Computed values

Pd3Ga2S2 in R-3m by r2SCAN → Pd–S nearest-neighbor distance 2.32 Å, Ga–S nearest-neighbor distance 2.65 Å, Pd–Ga nearest-neighbor distance 2.70 Å
La3NbPd12 in P4/mmm by r2SCAN → bulk modulus 134 GPa